compound	symmetry	theory	bulk modulus B0 [GPa]
zinc-blende Sn0.5Si0.5	-	MACE-MPA-0 (machine-learned potential)	70
hexagonal Pd3Mn3Si2Ge	P-6, no. 174	MACE-MPA-0 (machine-learned potential)	128
rhombohedral Al2ScYO6	R3, no. 146	MACE-MPA-0+D3(BJ) (machine-learned potential)	180
hexagonal WTaS4	P-6m2, no. 187	rev-vdW-DF2	58
monoclinic MgCaO4	P21/c, no. 14	GGA-PBEsol	113
monoclinic Sn3HfGe2Si2O16	C2, no. 5	SevenNet-l3i5 (machine-learned potential)	181
monoclinic ordered Ga0.75Al0.25Sb	Cm, no. 8	r2SCAN meta-GGA	54
trigonal InScYN3	P3m1, no. 156	r2SCAN meta-GGA	186